Simulation summary

Task: estimate the r²SCAN result for a neutral vacant Sc site (Va_Sc) (site 1 of 2) in InN2Sc (P-1, no. 2) (24-atom cell).
Answer: total spin magnetic moment of the cell 3.001 μ_B and maximum local spin moment 0.352 μ_B